Computed values

Compound, Space group, Case, Theory, Remark, ΔE_sub [eV]
TaWMo2N4, P-3m1, "Bi substituting for Mo, 1 in 8", r2SCAN, -, 6.02
triclinic ordered InAs0.75Sb0.25, #1, "Sn atom occupying a Sb lattice site (Sn_Sb), 1 out of 4", r²SCAN+SOC, doubtful: it includes the strain energy of another functional's geometry, 1.04
triclinic ordered In0.75Al0.25P0.625As0.375, #1, "Si atom occupying an Al lattice site (Si_Al) (next to 2 As and 2 P), 1 out of 4", r²SCAN+rVV10, doubtful: it includes the strain energy of another functional's geometry, 1.99
bixbyite indium sesquioxide, #206, "Gd atom occupying an In lattice site (Gd_In) (site 2 of 2), 1 out of 16", r2SCAN, -, -4.26
trigonal molybdenum phosphide, #156, "Zr atom occupying a Mo lattice site (Zr_Mo), 1 out of 18", AM05, doubtful: it includes the strain energy of another functional's geometry, -0.70
tetragonal Au1 Cu1 In1 Pt1, #119, "Mn atom occupying a Pt lattice site (Mn_Pt), 1 out of 8", LDA, doubtful: it includes the strain energy of another functional's geometry, 1.62
tetragonal In1 Mg1 Pt2, #123, "Zn atom occupying an In lattice site (Zn_In), 1 out of 8", r²SCAN+SOC, -, -0.21
tetragonal B1 Ni2 Rh4 Ti2, #139, "Hf atom occupying a Ti lattice site (Hf_Ti), 1 out of 8", r²SCAN+rVV10+SOC, -, -0.66
Ta3B2, P4/mbm, "Ag substituting for Ta (6-fold site), 1 in 24", r²SCAN+D3(BJ), -, 4.80
orthorhombic Pd2 Ta1, #71, "Sn atom occupying a Pd lattice site (Sn_Pd), 1 out of 18", HSE06, doubtful: it includes the strain energy of another functional's geometry, 0.51
orthorhombic Ca1 La3 Se4, #65, "P atom occupying a Se lattice site (P_Se) (next to 2 Ca and 4 La), 1 out of 16", HSE06, doubtful: it includes the strain energy of another functional's geometry, 0.54
Ba2CoZnN, P4/mmm, "Mg substituting for Co, 1 in 6", PET-OMat-S (machine-learned potential), -, 0.39
Cd4Zn2STe5, P1, "Al substituting for Zn (site 1 of 2), 1 in 6", HSE06, -, 1.20
CsCl-type MnPd, -, "Bi atom occupying a Mn lattice site (Bi_Mn), 1 out of 16", PET-OMat-S (machine-learned potential), -, 0.47
orthorhombic Ag7 Au2 Sn3, #38, "Al atom occupying a Sn lattice site (Al_Sn) (next to 6 Ag and 6 Sn), 1 out of 9", TM, doubtful: it includes the strain energy of another functional's geometry, -0.12
tetragonal Ni3 Ta2, #129, "vanadium atom occupying a Ta lattice site (10-fold site), 1 out of 16", r2SCAN, -, 0.50